Simulation summary

Calculations on In2Sc3AlN6 [Pm, no. 6] with r2SCAN yield a harmonic average of the effective mass of holes over crystal directions of 0.442 m₀, a G_VRH of 130.2 GPa, a polycrystalline Young's modulus (Hill) of 323.4 GPa, a νH of 0.242 and a longitudinal sound velocity vl (polycrystalline) of 8.127 km s⁻¹.